At the DFT (r2SCAN) level, a neutral vacancy on the Cr sublattice (next to 10 Al and 4 Cr) in Cr-Al compound CrAl (space group No. 62) (32-atom supercell) (remark: doubtful: the moment doesn't fit the electron count, so bands are partly filled on this k-mesh) shows a net spin moment of the cell of 2.576 μB and a largest spin moment on one atom of 2.762 μB. At the SOGGA level, a neutral vacancy on the Sn sublattice in Rb-Zn-Pb-Sn compound Rb<sub>4</sub>Zn<sub>2</sub>PbSn (space group No. 38) (32-atom supercell) (remark: doubtful: the moment doesn't fit the electron count, so bands are partly filled on this k-mesh) shows a net spin moment of the cell of 0.848 μB and a largest spin moment on one atom of 0.026 μB. According to optPBE-vdW, substitutional N on the O site (next to 4 Gd) in pyrochlore gadolinium zirconate (1 out of 28) has a net spin moment of the cell of 55 μB and a largest spin moment on one atom of 6.760 μB. According to hybrid DFT (HSE06), substitutional C on the N site in lithium uranium nitride LiUN<sub>2</sub> (space group No. 141) (1 out of 16) has a net spin moment of the cell of 7 μB and a largest spin moment on one atom of 0.981 μB. According to hybrid DFT (HSE06), substitutional Cu on the Zn site (site 3 of 6) in zinc monoselenide (ZnSe) (space group No. 8) (1 out of 18) (remark: doubtful) has a net spin moment of the cell of 0.000 μB and a largest spin moment on one atom of 0.000 μB. According to DFT (r2SCAN), substitutional Bi on the Se site (next to 3 Cd and 1 Ga) in AgCd<sub>2</sub>GaS<sub>2</sub>Se<sub>2</sub> (space group No. 8) (1 out of 8) (remark: doubtful: the moment doesn't fit the electron count, so bands are partly filled on this k-mesh) has a net spin moment of the cell of 0.777 μB and a largest spin moment on one atom of 0.207 μB. At the OFR2 level, substitutional Nb on the Mg site (3-fold site) in magnesium boronitride (Mg<sub>3</sub>BN<sub>3</sub>) (space group No. 194) (1 out of 24) (remark: doubtful: the moment doesn't fit the electron count, so bands are partly filled on this k-mesh) shows a net spin moment of the cell of 2 μB and a largest spin moment on one atom of 1.153 μB. According to DFT-PBEsol, substitutional Pb on the Ti site in calcium titanium fluoride CaTiF<sub>5</sub> (space group No. 15) (doped with 25% lead) has a net spin moment of the cell of 2 μB and a largest spin moment on one atom of 0.581 μB. At the PBEsol+D3(BJ) level, substitutional F on the O site (site 5 of 5) in Li<sub>4</sub>O<sub>5</sub>Te (space group No. 2) (1 out of 20) shows a net spin moment of the cell of 0.998 μB and a largest spin moment on one atom of 0.225 μB. At the HSE12s level, substitutional Co on the Fe site in strontium actinium iron oxide SrAcFeO<sub>4</sub> (space group No. 107) (1 out of 5) shows a net spin moment of the cell of 20 μB and a largest spin moment on one atom of 4.214 μB. According to DFT-PBEsol, Lu substituting for Ba in NiAs-type BaO (space group P63/mmc) (12.5% Lu) (remark: doubtful) has a net spin moment of the cell of 0.332 μB and a largest spin moment on one atom of 0.014 μB. At the DFT-PBEsol level, substitutional Mn on the Li site in rubidium lithium arsenide Rb<sub>2</sub>LiAs (space group No. 63) (1 out of 8) shows a net spin moment of the cell of 4.009 μB and a largest spin moment on one atom of 3.720 μB. At the BLYP+SOC level, substitutional Cu on the Co site in Mn-Co-Al compound Mn<sub>2</sub>CoAl (space group No. 216) (doped with 25% copper) (remark: doubtful: the moment doesn't fit the electron count, so bands are partly filled on this k-mesh) shows a net spin moment of the cell of 20.38 μB, a largest spin moment on one atom of 2.767 μB and a largest orbital moment on one atom, in size of 0.072 μB. According to AM05, N substituting for O (6-fold site) in Rb2LaNb2O7Cl (space group P4/mmm) (7.14% N) has a net spin moment of the cell of 1 μB. At the DFT-PBEsol level, a neutral vacancy on the La sublattice (site 2 of 2) in lanthanum iron aluminum oxide La<sub>3</sub>FeAl<sub>2</sub>O<sub>9</sub> (space group No. 164) (45-atom supercell) (remark: doubtful) shows a net spin moment of the cell of 6 μB and a largest spin moment on one atom of 1.634 μB. According to mBEEF, substitutional Sc on the Ca site in calcium palladium fluoride CaPdF<sub>4</sub> (space group No. 140) (1 out of 4) has a net spin moment of the cell of 1 μB and a largest spin moment on one atom of 0.253 μB. According to r2SCAN+rVV10, substitutional Mn on the Ti site (site 1 of 2) in La<sub>2</sub>O<sub>9</sub>SiTi<sub>2</sub> (space group No. 12) (1 out of 4) has a net spin moment of the cell of 3 μB and a largest spin moment on one atom of 2.589 μB. At the BEEF-vdW level, Cu substituting for Mn in LiMnPO4 (space group Cmcm) (1 in 4) (remark: not the ground state; doubtful: the moment doesn't fit the electron count, so bands are partly filled on this k-mesh) shows a net spin moment of the cell of 14.46 μB and a largest spin moment on one atom of 4.423 μB. According to vdW-DF-cx, substitutional Ag on the Cu site in cobalt copper fluoride CoCuF<sub>6</sub> (space group No. 12) (1 out of 4) (remark: doubtful: the moment doesn't fit the electron count, so bands are partly filled on this k-mesh) has a net spin moment of the cell of 13.68 μB and a largest spin moment on one atom of 2.725 μB. At the DFT-PBEsol level, Pt substituting for Ga in α-Ga2O3 (space group R-3c) (1 in 16) shows a net spin moment of the cell of 0.926 μB and a largest spin moment on one atom of 0.493 μB. At the DD-RSH-CAM level, substitutional Si on the P site (site 4 of 8) in thallium pentaphosphide (TlP<sub>5</sub>) (space group No. 26) (1 out of 20) (remark: doubtful) shows a net spin moment of the cell of 0.000 μB and a largest spin moment on one atom of 0.000 μB. According to DD-RSH-CAM, substitutional Sb on the Hg site (site 2 of 2) in BrCuHgSe (space group No. 51) (1 out of 8) (remark: doubtful) has a net spin moment of the cell of 0.500 μB and a largest spin moment on one atom of 0.117 μB. According to MGGAC, substitutional Nb on the Mg site in periclase (magnesium monoxide) (doped with 3.7% niobium) has a net spin moment of the cell of 3.005 μB and a largest spin moment on one atom of 2.126 μB. According to SCAN, substitutional Ta on the Fe site in rhombohedral bismuth iron oxide (space group No. 161) (1 out of 6) (remark: doubtful: the moment doesn't fit the electron count, so bands are partly filled on this k-mesh) has a net spin moment of the cell of 3.843 μB and a largest spin moment on one atom of 3.926 μB. At the DFT (r2SCAN) level, substitutional Ru on the Ge site in rutile germanium(IV) oxide (1 out of 8) shows a net spin moment of the cell of 2 μB. At the DFT (r2SCAN) level, substitutional Ru on the Sn site in 2H-stannic sulfide (1 out of 9) shows a net spin moment of the cell of 2 μB and a largest spin moment on one atom of 1.206 μB. At the DFT-PBEsol level, a neutral vacancy on the Cd sublattice (site 3 of 4) in lead cadmium sulfide PbCd<sub>7</sub>S<sub>8</sub> (space group No. 38) (32-atom supercell) (remark: doubtful) shows a net spin moment of the cell of 0.260 μB and a largest spin moment on one atom of 0.048 μB. At the LDA+U level, substitutional vanadium on the Sn site in cadmium tin selenide Cd<sub>2</sub>SnSe<sub>4</sub> (space group No. 82) (1 out of 5) shows a net spin moment of the cell of 1.001 μB and a largest spin moment on one atom of 1.210 μB. At the DFT (r2SCAN) level, substitutional Ir on the Si site in low quartz (silicon(IV) oxide) (1 out of 9) shows a net spin moment of the cell of 1 μB and a largest spin moment on one atom of 0.452 μB. According to DFT-PBEsol, In substituting for Pd in BaLa2PdO5 (space group P4/mbm) (1 in 4) has a net spin moment of the cell of 0.926 μB and a largest spin moment on one atom of 0.217 μB. According to DFT-PBEsol, a neutral vacancy on the P sublattice in AlHNaP (space group No. 186) (72-atom supercell) (remark: doubtful) has a net spin moment of the cell of 0.500 μB and a largest spin moment on one atom of 0.013 μB. According to DFT (r2SCAN), substitutional Fe on the Rh site in rubidium potassium rhodium oxide Rb<sub>2</sub>K<sub>2</sub>RhO<sub>4</sub> (space group No. 12) (1 out of 4) has a net spin moment of the cell of 13 μB and a largest spin moment on one atom of 2.957 μB.